{"formula": "Te2O3F2", "sg": "P-1", "xc": "r2SCAN+rVV10", "crystallographic density Dx [g/cc]": 5.71, "energy relative to competing phases [meV per atom]": -20, "E_coh [eV/atom]": 3.76}
{"formula": "TcSi", "sg": "P213", "experiment": "density = 7.848 g/cm³ (X-ray)", "xc": "DFT-r2SCAN", "crystallographic density Dx [g/cc]": 7.84, "energy relative to competing phases [meV per atom]": -17, "E_coh [eV/atom]": 5.99, "total density of states (TDOS) at EF [per eV per atom]": 0.68}
{"formula": "double perovskite Ca2NiOsO6", "xc": "DFT-r2SCAN", "crystallographic density Dx [g/cc]": 6.27, "energy relative to competing phases [meV per atom]": -30, "E_coh [eV/atom]": 5.49, "total density of states (TDOS) at EF [per eV per atom]": 0.20}
{"formula": "Na2BSO4F3", "sg": "P-1", "xc": "DFT-r2SCAN", "crystallographic density Dx [g/cc]": 2.69, "energy relative to competing phases [meV per atom]": -15, "E_coh [eV/atom]": 4.73}